Computed values

Formula	Space group	System	Method	Remark	Result
Ge3Si3C2	Pmm2	+1.2% biaxial strain in the (001) plane	GFN1-xTB (tight binding)	-	density of states within about 0.4 eV of the Fermi energy 0.152 states/eV per atom
S2Se6TaW3	No. 6	under uniaxial strain of -1.5% in the [001] direction	r2SCAN meta-GGA	-	density of states within about 0.4 eV of the Fermi energy 0.236 states/eV per atom
Au2FeMn	No. 47	-	DFT (PBE)	-	density of states within about 0.4 eV of the Fermi energy 0.858 states/eV per atom; highest spin moment of any atom 3.629 Bohr magnetons
lacunar spinel AlMo4S8	No. 216	+0.75% (001) biaxial strain	DFT (PBEsol)	doubtful: the average over energy may be far from the value at the Fermi level itself, and can even change the other way	density of states within about 0.4 eV of the Fermi energy 0.368 states/eV per atom; spin polarization near the Fermi level -12.72 %
Pt4Se7Te	No. 8	-2.4% (001) biaxial strain	rev-vdW-DF2	-	density of states within about 0.4 eV of the Fermi energy 0.316 states/eV per atom; energy relative to the unstrained structure 8.607 meV/atom; avg. in-plane stress (+ = tension) -2.766 GPa
CN2NbW2	No. 156	P = 8 GPa	BLYP	-	density of states within about 0.4 eV of the Fermi energy 0.512 states/eV per atom
HfWTi2O8	C222	-	DFT-LDA	-	density of states within about 0.4 eV of the Fermi energy 0.539 states/eV per atom; spin polarization near the Fermi level 28.70 %; highest spin moment of any atom 0.255 Bohr magnetons
C4Ta5Ti3	No. 156	-2% (0001) biaxial strain	r2SCAN meta-GGA	-	density of states within about 0.4 eV of the Fermi energy 0.577 states/eV per atom; energy relative to the unstrained structure 17.42 meV/atom; avg. in-plane stress (+ = tension) -10.77 GPa